Computed values

Compound & Theory & Activation entropy at 298 K and 1 bar relative to the separated reactants on the singlet surface [J/(mol K)] & Zero-point energy correction to the activation enthalpy from separated reactants (singlet pathway) [kJ/mol] \\
\hline
the gas-phase protolysis SiBr2(OCH3)2 + CH3OH → SiBr(OCH3)3 + HBr & ωB97X-D3(BJ) & -178.3 & 6.1 \\